Relaxed structures from a DFT study of a neutral Sn atom on Si's site in clean Si(001)-2×1, with its top layer of As

They can include metastable forms and reference structures, such as a clean host or a free molecule. Learned potentials proposed many of the starting structures, and made any amorphous part.

A slab (As16H32Si207Sn), relaxed in r2SCAN+rVV10 with the first 64 atoms held:
256
Lattice="15.3748 0 0 0 15.3748 0 0 0 32.5" pbc="T T F"
H 1.133 1.922 6
H 2.711 1.922 6
H 4.977 1.922 6
H 6.554 1.922 6
H 8.82 1.922 6
H 10.398 1.922 6
H 12.664 1.922 6
H 14.242 1.922 6
H 1.133 5.766 6
H 2.711 5.766 6
H 4.977 5.766 6
H 6.554 5.766 6
H 8.82 5.766 6
H 10.398 5.766 6
H 12.664 5.766 6
H 14.242 5.766 6
H 1.133 9.609 6
H 2.711 9.609 6
H 4.977 9.609 6
H 6.554 9.609 6
H 8.82 9.609 6
H 10.398 9.609 6
H 12.664 9.609 6
H 14.242 9.609 6
H 1.133 13.453 6
H 2.711 13.453 6
H 4.977 13.453 6
H 6.554 13.453 6
H 8.82 13.453 6
H 10.398 13.453 6
H 12.664 13.453 6
H 14.242 13.453 6
Si 0 1.922 6.968
Si 3.844 1.922 6.968
Si 7.687 1.922 6.968
Si 11.531 1.922 6.968
Si 0 5.766 6.968
Si 3.844 5.766 6.968
Si 7.687 5.766 6.968
Si 11.531 5.766 6.968
Si 0 9.609 6.968
Si 3.844 9.609 6.968
Si 7.687 9.609 6.968
Si 11.531 9.609 6.968
Si 0 13.453 6.968
Si 3.844 13.453 6.968
Si 7.687 13.453 6.968
Si 11.531 13.453 6.968
Si 0 0 8.327
Si 3.844 0 8.327
Si 7.687 0 8.327
Si 11.531 0 8.327
Si 0 3.844 8.327
Si 3.844 3.844 8.327
Si 7.687 3.844 8.327
Si 11.531 3.844 8.327
Si 0 7.687 8.327
Si 3.844 7.687 8.327
Si 7.687 7.687 8.327
Si 11.531 7.687 8.327
Si 0 11.531 8.327
Si 3.844 11.531 8.327
Si 7.687 11.531 8.327
Si 11.531 11.531 8.327
Si 1.922 0 9.68
Si 5.766 0 9.688
Si 9.609 0 9.68
Si 13.453 0 9.684
Si 1.922 3.843 9.681
Si 5.766 3.843 9.689
Si 9.609 3.843 9.681
Si 13.453 3.843 9.688
Si 1.922 7.687 9.681
Si 5.766 7.687 9.689
Si 9.609 7.687 9.681
Si 13.453 7.687 9.688
Si 1.922 11.532 9.681
Si 5.765 11.531 9.689
Si 9.609 11.532 9.681
Si 13.453 11.532 9.688
Si 1.922 1.921 11.036
Si 9.609 1.921 11.036
Si 13.453 1.918 11.046
Si 1.922 5.765 11.036
Si 9.609 5.765 11.036
Si 13.453 5.765 11.049
Si 1.922 9.61 11.036
Si 9.609 9.609 11.036
Si 13.453 9.609 11.049
Si 1.922 13.454 11.036
Si 9.609 13.454 11.036
Si 13.453 13.457 11.046
Si 5.765 1.921 11.05
Si 5.766 5.765 11.051
Si 5.766 9.609 11.051
Si 5.766 13.454 11.05
Si 0.006 1.917 12.398
Si 3.836 1.92 12.403
Si 7.695 1.92 12.403
Si 11.525 1.917 12.398
Si 0.008 5.765 12.402
Si 3.835 5.765 12.403
Si 7.696 5.765 12.403
Si 11.523 5.765 12.401
Si 0.008 9.61 12.402
Si 3.835 9.61 12.403
Si 7.696 9.61 12.403
Si 11.523 9.61 12.402
Si 0.006 13.458 12.398
Si 3.836 13.454 12.403
Si 7.695 13.455 12.403
Si 11.525 13.458 12.398
Si 0.014 0 13.765
Si 3.83 0 13.765
Si 7.699 0 13.766
Si 11.516 0 13.765
Si 0.009 3.837 13.754
Si 3.831 3.842 13.761
Si 7.702 3.842 13.761
Si 11.524 3.838 13.754
Si 0.012 7.687 13.761
Si 3.829 7.687 13.762
Si 7.701 7.687 13.762
Si 11.518 7.687 13.761
Si 0.009 11.537 13.754
Si 3.831 11.533 13.761
Si 7.702 11.533 13.761
Si 11.524 11.537 13.754
Si 5.764 0 15.099
Si 13.452 0 15.095
Si 1.915 3.833 15.137
Si 5.767 3.843 15.094
Si 9.618 3.833 15.137
Si 13.454 3.842 15.092
Si 1.92 7.687 15.149
Si 5.764 7.687 15.092
Si 9.61 7.687 15.149
Si 13.452 7.687 15.094
Si 1.914 11.542 15.137
Si 5.767 11.532 15.094
Si 9.618 11.542 15.137
Si 13.454 11.533 15.092
Si 1.923 0 15.155
Si 9.606 0 15.155
Si 5.766 1.923 16.447
Si 13.453 1.923 16.442
Si 5.766 5.766 16.44
Si 13.453 5.764 16.441
Si 5.766 9.608 16.44
Si 13.453 9.611 16.441
Si 5.766 13.452 16.447
Si 13.453 13.452 16.443
Si 1.924 1.923 16.526
Si 9.607 1.923 16.526
Si 1.909 5.75 16.503
Si 9.622 5.75 16.503
Si 1.909 9.625 16.503
Si 9.623 9.625 16.503
Si 1.924 13.452 16.526
Si 9.607 13.452 16.526
Si 11.573 1.923 17.842
Si 15.333 1.923 17.842
Si 3.866 5.743 17.816
Si 7.664 5.744 17.816
Si 11.575 5.765 17.842
Si 15.331 5.765 17.841
Si 3.867 9.631 17.816
Si 7.664 9.631 17.816
Si 11.575 9.61 17.841
Si 15.331 9.61 17.841
Si 11.573 13.452 17.842
Si 15.333 13.452 17.842
Si 3.889 1.924 17.851
Si 7.642 1.924 17.851
Si 3.889 13.45 17.851
Si 7.642 13.451 17.851
Si 3.786 7.687 19.111
Si 7.749 7.688 19.111
Si 3.911 0 19.21
Si 7.624 0 19.211
Si 11.593 0 19.199
Si 15.316 0 19.2
Si 3.906 3.846 19.216
Si 7.622 3.846 19.215
Si 11.591 3.845 19.203
Si 15.311 3.845 19.202
Si 11.61 7.687 19.204
Si 15.299 7.688 19.205
Si 3.906 11.529 19.216
Si 7.622 11.529 19.215
Si 11.591 11.53 19.203
Si 15.311 11.53 19.202
Si 1.924 0 20.436
Si 9.613 0 20.436
Si 1.917 3.843 20.439
Si 9.609 3.843 20.439
Si 1.891 7.687 20.444
Si 9.644 7.687 20.444
Si 1.918 11.531 20.439
Si 9.609 11.531 20.439
Si 5.767 0 20.703
Si 13.455 0 20.677
Si 5.764 3.815 20.713
Si 13.451 3.844 20.685
Sn 5.768 7.687 20.73
Si 13.455 7.687 20.684
Si 13.451 11.531 20.685
Si 5.764 11.559 20.713
Si 1.92 1.921 21.742
Si 9.611 1.921 21.742
Si 1.932 5.761 21.75
Si 9.6 5.761 21.75
Si 1.932 9.614 21.75
Si 1.92 13.454 21.741
Si 9.611 13.454 21.742
Si 9.599 9.614 21.75
Si 5.765 1.905 22.119
Si 13.453 1.918 22.089
Si 13.454 5.767 22.092
Si 13.453 9.607 22.093
Si 5.766 13.469 22.118
Si 13.453 13.457 22.089
Si 5.766 5.623 22.248
Si 5.765 9.751 22.249
Si 0.165 1.917 23.258
Si 3.658 1.921 23.278
Si 7.873 1.921 23.277
Si 11.366 1.918 23.258
Si 3.644 5.731 23.323
Si 7.887 5.732 23.323
Si 0.171 5.762 23.261
Si 11.362 5.762 23.26
Si 0.17 9.613 23.261
Si 3.644 9.644 23.324
Si 7.887 9.643 23.323
Si 11.361 9.612 23.261
Si 0.166 13.457 23.258
Si 3.658 13.454 23.277
Si 7.873 13.455 23.278
Si 11.366 13.457 23.257
As 0.63 0 24.69
As 3.18 0 24.697
As 8.348 0 24.699
As 10.898 0 24.687
As 0.601 3.835 24.694
As 3.145 3.818 24.733
As 8.39 3.818 24.732
As 10.932 3.835 24.695
As 0.631 7.687 24.692
As 3.179 7.687 24.721
As 8.349 7.687 24.723
As 10.898 7.687 24.69
As 0.601 11.54 24.694
As 10.932 11.54 24.695
As 3.145 11.558 24.733
As 8.39 11.558 24.732

A slab (As16H32Si207Sn), relaxed in r2SCAN+rVV10 with the first 64 atoms held:
256
Lattice="15.3748 0 0 0 15.3748 0 0 0 32.5" pbc="T T F"
H 1.133 1.922 6
H 2.711 1.922 6
H 4.977 1.922 6
H 6.554 1.922 6
H 8.82 1.922 6
H 10.398 1.922 6
H 12.664 1.922 6
H 14.242 1.922 6
H 1.133 5.766 6
H 2.711 5.766 6
H 4.977 5.766 6
H 6.554 5.766 6
H 8.82 5.766 6
H 10.398 5.766 6
H 12.664 5.766 6
H 14.242 5.766 6
H 1.133 9.609 6
H 2.711 9.609 6
H 4.977 9.609 6
H 6.554 9.609 6
H 8.82 9.609 6
H 10.398 9.609 6
H 12.664 9.609 6
H 14.242 9.609 6
H 1.133 13.453 6
H 2.711 13.453 6
H 4.977 13.453 6
H 6.554 13.453 6
H 8.82 13.453 6
H 10.398 13.453 6
H 12.664 13.453 6
H 14.242 13.453 6
Si 0 1.922 6.968
Si 3.844 1.922 6.968
Si 7.687 1.922 6.968
Si 11.531 1.922 6.968
Si 0 5.766 6.968
Si 3.844 5.766 6.968
Si 7.687 5.766 6.968
Si 11.531 5.766 6.968
Si 0 9.609 6.968
Si 3.844 9.609 6.968
Si 7.687 9.609 6.968
Si 11.531 9.609 6.968
Si 0 13.453 6.968
Si 3.844 13.453 6.968
Si 7.687 13.453 6.968
Si 11.531 13.453 6.968
Si 0 0 8.327
Si 3.844 0 8.327
Si 7.687 0 8.327
Si 11.531 0 8.327
Si 0 3.844 8.327
Si 3.844 3.844 8.327
Si 7.687 3.844 8.327
Si 11.531 3.844 8.327
Si 0 7.687 8.327
Si 3.844 7.687 8.327
Si 7.687 7.687 8.327
Si 11.531 7.687 8.327
Si 0 11.531 8.327
Si 3.844 11.531 8.327
Si 7.687 11.531 8.327
Si 11.531 11.531 8.327
Si 1.922 0 9.674
Si 5.766 0 9.689
Si 9.609 0 9.68
Si 13.452 0 9.689
Si 1.922 3.844 9.68
Si 5.766 3.844 9.689
Si 9.609 3.844 9.681
Si 13.453 3.843 9.689
Si 1.922 7.687 9.679
Si 5.766 7.687 9.689
Si 9.609 7.687 9.681
Si 13.453 7.687 9.689
Si 1.922 11.531 9.68
Si 5.766 11.531 9.689
Si 9.609 11.531 9.681
Si 13.453 11.531 9.689
Si 1.922 1.918 11.029
Si 9.609 1.921 11.035
Si 1.922 5.766 11.034
Si 9.609 5.766 11.036
Si 1.922 9.609 11.034
Si 9.609 9.609 11.036
Si 1.922 13.457 11.029
Si 9.609 13.454 11.035
Si 5.766 1.921 11.052
Si 13.452 1.921 11.052
Si 5.766 5.765 11.052
Si 13.453 5.765 11.052
Si 5.765 9.609 11.052
Si 13.453 9.609 11.052
Si 5.766 13.453 11.052
Si 13.452 13.453 11.052
Si 0.013 1.917 12.397
Si 3.831 1.917 12.397
Si 7.698 1.921 12.403
Si 11.52 1.921 12.403
Si 0.011 5.765 12.402
Si 3.833 5.765 12.402
Si 7.697 5.765 12.404
Si 11.522 5.765 12.404
Si 0.011 9.61 12.402
Si 3.833 9.61 12.402
Si 7.697 9.61 12.404
Si 11.522 9.61 12.404
Si 0.013 13.458 12.397
Si 3.831 13.458 12.397
Si 7.698 13.454 12.403
Si 11.52 13.454 12.403
Si 0.015 0 13.763
Si 3.829 0 13.763
Si 7.702 0 13.765
Si 11.516 0 13.765
Si 0.022 3.837 13.753
Si 3.822 3.837 13.753
Si 7.703 3.843 13.763
Si 11.516 3.843 13.763
Si 0.016 7.687 13.761
Si 3.828 7.687 13.761
Si 7.701 7.687 13.763
Si 11.518 7.687 13.763
Si 0.022 11.538 13.753
Si 3.822 11.538 13.753
Si 7.703 11.532 13.763
Si 11.516 11.532 13.763
Si 5.766 0 15.094
Si 13.453 0 15.094
Si 5.756 3.831 15.077
Si 13.463 3.831 15.077
Si 5.763 7.687 15.091
Si 13.455 7.687 15.091
Si 5.756 11.544 15.077
Si 13.463 11.544 15.077
Si 1.922 0 15.153
Si 9.609 0 15.156
Si 1.922 3.842 15.152
Si 9.609 3.846 15.157
Si 1.922 7.687 15.154
Si 9.609 7.687 15.152
Si 1.922 11.533 15.152
Si 9.609 11.529 15.157
Si 5.765 1.921 16.441
Si 13.454 1.921 16.441
Si 5.75 5.748 16.418
Si 13.468 5.748 16.418
Si 5.751 9.627 16.418
Si 13.468 9.627 16.418
Si 5.765 13.454 16.441
Si 13.454 13.454 16.441
Si 1.922 1.921 16.527
Si 9.609 1.923 16.529
Si 1.922 5.764 16.526
Si 9.609 5.77 16.529
Si 1.922 9.611 16.526
Si 9.609 9.604 16.53
Si 1.922 13.454 16.527
Si 9.609 13.452 16.529
Si 3.889 1.921 17.844
Si 7.642 1.923 17.846
Si 11.577 1.923 17.846
Si 15.329 1.921 17.844
Si 7.618 5.747 17.817
Si 11.6 5.747 17.817
Si 3.889 5.763 17.842
Si 15.329 5.763 17.842
Si 3.889 9.611 17.842
Si 7.618 9.628 17.817
Si 11.601 9.628 17.817
Si 15.329 9.612 17.842
Si 3.889 13.454 17.844
Si 7.642 13.452 17.846
Si 11.577 13.452 17.846
Si 15.329 13.454 17.844
Si 7.47 7.687 19.115
Si 11.748 7.687 19.116
Si 3.909 0 19.206
Si 7.623 0 19.207
Si 11.595 0 19.208
Si 15.309 0 19.206
Si 3.909 3.842 19.204
Si 7.62 3.844 19.209
Si 11.599 3.844 19.209
Si 15.31 3.842 19.204
Si 3.894 7.687 19.205
Si 15.324 7.687 19.204
Si 3.909 11.532 19.204
Si 7.621 11.531 19.209
Si 11.599 11.531 19.209
Si 15.31 11.532 19.204
Si 1.921 0 20.431
Si 9.609 0 20.438
Si 1.922 3.843 20.43
Si 9.61 3.8 20.436
Si 1.921 7.687 20.429
Sn 9.609 7.687 20.429
Si 1.922 11.532 20.43
Si 9.61 11.575 20.436
Si 5.767 0 20.696
Si 13.452 0 20.696
Si 5.764 3.84 20.696
Si 13.455 3.84 20.696
Si 5.728 7.687 20.703
Si 13.491 7.687 20.703
Si 5.764 11.535 20.696
Si 13.455 11.535 20.696
Si 1.922 1.922 21.735
Si 1.922 5.765 21.732
Si 1.922 9.61 21.732
Si 1.922 13.453 21.735
Si 9.609 1.901 21.751
Si 9.609 5.626 21.839
Si 9.609 9.749 21.839
Si 9.609 13.474 21.751
Si 5.768 1.92 22.11
Si 13.45 1.92 22.109
Si 5.768 5.758 22.111
Si 13.451 5.758 22.111
Si 5.768 9.617 22.111
Si 13.451 9.617 22.111
Si 5.768 13.455 22.11
Si 13.45 13.455 22.11
Si 0.177 1.922 23.263
Si 3.667 1.92 23.263
Si 7.863 1.92 23.282
Si 11.355 1.918 23.282
Si 7.847 5.731 23.319
Si 11.372 5.733 23.318
Si 0.179 5.763 23.261
Si 3.665 5.764 23.261
Si 0.179 9.612 23.261
Si 3.665 9.611 23.261
Si 7.847 9.644 23.319
Si 11.372 9.642 23.318
Si 0.177 13.453 23.263
Si 3.667 13.454 23.263
Si 7.863 13.455 23.282
Si 11.355 13.456 23.282
As 0.646 0 24.69
As 3.197 0 24.69
As 8.331 0 24.706
As 10.886 0 24.706
As 0.647 3.843 24.689
As 3.198 3.843 24.69
As 0.646 7.687 24.687
As 3.197 7.687 24.686
As 8.335 7.687 24.704
As 10.884 7.687 24.703
As 0.647 11.532 24.69
As 3.198 11.532 24.69
As 8.328 3.808 24.753
As 10.891 3.808 24.752
As 8.328 11.567 24.753
As 10.891 11.567 24.752

A slab (As16H32Si207Sn), relaxed in r2SCAN+rVV10 with the first 64 atoms held:
256
Lattice="15.3748 0 0 0 15.3748 0 0 0 32.5" pbc="T T F"
H 1.133 1.922 6
H 2.711 1.922 6
H 4.977 1.922 6
H 6.554 1.922 6
H 8.82 1.922 6
H 10.398 1.922 6
H 12.664 1.922 6
H 14.242 1.922 6
H 1.133 5.766 6
H 2.711 5.766 6
H 4.977 5.766 6
H 6.554 5.766 6
H 8.82 5.766 6
H 10.398 5.766 6
H 12.664 5.766 6
H 14.242 5.766 6
H 1.133 9.609 6
H 2.711 9.609 6
H 4.977 9.609 6
H 6.554 9.609 6
H 8.82 9.609 6
H 10.398 9.609 6
H 12.664 9.609 6
H 14.242 9.609 6
H 1.133 13.453 6
H 2.711 13.453 6
H 4.977 13.453 6
H 6.554 13.453 6
H 8.82 13.453 6
H 10.398 13.453 6
H 12.664 13.453 6
H 14.242 13.453 6
Si 0 1.922 6.968
Si 3.844 1.922 6.968
Si 7.687 1.922 6.968
Si 11.531 1.922 6.968
Si 0 5.766 6.968
Si 3.844 5.766 6.968
Si 7.687 5.766 6.968
Si 11.531 5.766 6.968
Si 0 9.609 6.968
Si 3.844 9.609 6.968
Si 7.687 9.609 6.968
Si 11.531 9.609 6.968
Si 0 13.453 6.968
Si 3.844 13.453 6.968
Si 7.687 13.453 6.968
Si 11.531 13.453 6.968
Si 0 0 8.327
Si 3.844 0 8.327
Si 7.687 0 8.327
Si 11.531 0 8.327
Si 0 3.844 8.327
Si 3.844 3.844 8.327
Si 7.687 3.844 8.327
Si 11.531 3.844 8.327
Si 0 7.687 8.327
Si 3.844 7.687 8.327
Si 7.687 7.687 8.327
Si 11.531 7.687 8.327
Si 0 11.531 8.327
Si 3.844 11.531 8.327
Si 7.687 11.531 8.327
Si 11.531 11.531 8.327
Si 5.766 -0.001 9.69
Si 9.609 -0.001 9.681
Si 1.921 3.843 9.68
Si 5.765 3.843 9.69
Si 9.609 3.843 9.681
Si 13.454 3.843 9.689
Si 1.921 7.688 9.68
Si 5.765 7.688 9.69
Si 9.609 7.688 9.681
Si 13.454 7.688 9.689
Si 1.92 11.535 9.677
Si 5.766 11.532 9.69
Si 9.609 11.532 9.681
Si 13.455 11.535 9.686
Si 1.92 15.37 9.677
Si 13.455 15.371 9.686
Si 1.915 1.916 11.028
Si 9.609 1.92 11.036
Si 13.459 1.916 11.044
Si 1.921 5.766 11.035
Si 9.611 5.766 11.036
Si 1.915 9.615 11.028
Si 9.609 9.611 11.036
Si 13.459 9.615 11.044
Si 1.922 13.453 11.039
Si 9.609 13.453 11.039
Si 5.765 1.921 11.052
Si 5.764 5.766 11.052
Si 13.455 5.766 11.051
Si 5.765 9.611 11.052
Si 5.766 13.453 11.054
Si 13.453 13.453 11.054
Si 0.01 1.919 12.404
Si 3.824 1.91 12.389
Si 7.697 1.922 12.406
Si 11.531 1.911 12.39
Si 0.01 5.766 12.406
Si 3.832 5.766 12.403
Si 7.696 5.766 12.402
Si 11.525 5.766 12.402
Si 0.01 9.612 12.404
Si 3.824 9.622 12.389
Si 7.697 9.609 12.406
Si 11.531 9.621 12.39
Si 0.01 13.453 12.406
Si 3.835 13.453 12.407
Si 7.696 13.453 12.408
Si 11.522 13.453 12.407
Si 3.813 3.826 13.742
Si 11.533 3.828 13.743
Si 3.813 7.705 13.742
Si 11.532 7.703 13.743
Si 0.015 -0.001 13.767
Si 3.829 0 13.766
Si 7.701 0.001 13.768
Si 11.518 0 13.766
Si 0.016 3.841 13.765
Si 7.702 3.846 13.765
Si 0.015 7.69 13.765
Si 7.702 7.685 13.765
Si 0.015 11.532 13.767
Si 3.829 11.531 13.766
Si 7.702 11.53 13.768
Si 11.518 11.531 13.766
Si 5.764 0.001 15.099
Si 13.453 -0.001 15.098
Si 5.742 3.821 15.065
Si 9.633 3.823 15.127
Si 13.456 3.841 15.095
Si 5.741 7.71 15.065
Si 9.633 7.708 15.127
Si 13.455 7.69 15.095
Si 5.765 11.53 15.099
Si 13.454 11.532 15.098
Si 1.922 -0.001 15.158
Si 9.609 0.001 15.158
Si 1.922 3.842 15.157
Si 1.921 7.689 15.157
Si 1.923 11.532 15.158
Si 9.61 11.53 15.158
Si 5.624 5.765 16.342
Si 13.454 1.921 16.446
Si 9.746 5.766 16.435
Si 13.475 5.766 16.443
Si 13.454 9.61 16.446
Si 5.766 13.453 16.448
Si 13.454 13.453 16.447
Si 1.922 1.921 16.532
Si 5.763 1.922 16.451
Si 9.611 1.922 16.534
Si 1.905 5.766 16.533
Si 1.922 9.61 16.532
Si 5.763 9.609 16.451
Si 9.611 9.609 16.534
Si 1.923 13.453 16.533
Si 9.61 13.453 16.531
Si 11.578 1.919 17.849
Si 15.33 1.921 17.85
Si 11.616 5.765 17.848
Si 11.578 9.613 17.849
Si 15.33 9.61 17.85
Si 11.576 13.453 17.849
Si 3.887 1.919 17.853
Si 7.642 1.884 17.856
Si 3.855 5.765 17.852
Sn 7.638 5.766 17.854
Si 15.332 5.766 17.852
Si 3.887 9.612 17.853
Si 7.642 9.647 17.856
Si 3.89 13.453 17.852
Si 7.643 13.453 17.852
Si 15.33 13.453 17.85
Si 3.909 -0.002 19.215
Si 11.595 -0.001 19.211
Si 15.311 0 19.211
Si 3.911 3.84 19.214
Si 11.594 3.84 19.208
Si 15.311 3.842 19.212
Si 3.912 7.691 19.213
Si 11.595 7.691 19.208
Si 15.312 7.689 19.212
Si 3.908 11.533 19.215
Si 11.594 11.533 19.212
Si 15.31 11.531 19.211
Si 7.622 11.551 19.218
Si 7.624 15.354 19.218
Si 7.618 3.704 19.318
Si 7.62 7.827 19.319
Si 1.922 -0.001 20.441
Si 1.923 3.841 20.441
Si 1.925 7.69 20.441
Si 1.92 11.532 20.441
Si 9.611 11.533 20.446
Si 9.613 15.372 20.446
Si 9.629 3.82 20.474
Si 9.631 7.711 20.474
Si 13.452 0 20.698
Si 5.742 3.816 20.742
Si 13.451 3.841 20.698
Si 5.743 7.715 20.742
Si 13.452 7.69 20.698
Si 5.763 11.534 20.709
Si 13.451 11.531 20.698
Si 5.764 15.372 20.709
Si 1.925 1.919 21.748
Si 1.923 5.766 21.743
Si 9.606 5.766 21.747
Si 1.925 9.612 21.748
Si 1.919 13.453 21.746
Si 9.631 1.905 21.774
Si 9.631 9.626 21.774
Si 9.613 13.453 21.753
Si 5.751 1.902 22.148
Si 13.452 1.92 22.112
Si 5.767 5.766 22.122
Si 13.451 5.766 22.106
Si 5.751 9.628 22.148
Si 13.452 9.611 22.112
Si 5.761 13.453 22.122
Si 13.449 13.453 22.109
Si 0.174 1.92 23.267
Si 3.654 1.908 23.295
Si 7.868 1.916 23.283
Si 11.369 1.907 23.298
Si 0.174 5.766 23.265
Si 3.664 5.765 23.276
Si 7.866 5.766 23.279
Si 11.355 5.766 23.27
Si 0.175 9.611 23.268
Si 3.654 9.623 23.295
Si 7.868 9.615 23.283
Si 11.369 9.624 23.298
Si 0.17 13.453 23.268
Si 3.658 13.453 23.28
Si 7.866 13.453 23.279
Si 11.358 13.453 23.281
As 0.637 3.844 24.695
As 3.188 3.844 24.705
As 8.338 3.842 24.706
As 10.89 3.845 24.704
As 0.637 7.687 24.695
As 3.189 7.687 24.706
As 8.339 7.689 24.705
As 10.892 7.686 24.705
As 0.625 11.533 24.7
As 3.175 11.54 24.716
As 8.338 11.536 24.712
As 10.893 11.544 24.723
As 0.626 15.373 24.699
As 3.176 15.366 24.716
As 8.339 15.37 24.712
As 10.894 15.362 24.724
